ωB97X-D3(BJ) gives the entrance-channel complex of the gas-phase TiH3F + AlH3 → TiH4 + AlH2F exchange reaction (singlet state) a Al-F distance (bond that the reaction forms) of 3.96 Å and a Al-F Mayer bond order (bond that the reaction forms) of 0.00.
ωB97X-D3(BJ) gives a reaction intermediate (AlF3 + SiHCl → Al(SiHClF)F2, insertion, gas phase) (singlet, not on the pathway, new bonds present alongside those to be cleaved) a Al-F distance (bond that the reaction breaks) of 1.79 Å, a Al-F Mayer bond order (bond that the reaction breaks) of 0.64, a Al-Si distance (bond that the reaction forms) of 2.72 Å, a Al-Si Mayer bond order (bond that the reaction forms) of 0.23, a Si-F distance (bond that the reaction forms) of 1.89 Å and a Si-F Mayer bond order (bond that the reaction forms) of 0.51.